Computed values

Task: estimate the r2SCAN result for RuPtCuAl3 in I4/mmm (remark: doubtful: the cell and its end members may not have kept one structure).
Answer: formation energy referenced to the P4/mmm phases of Ru₂CuAl₃ and Pt₂CuAl₃ -43.23 meV/atom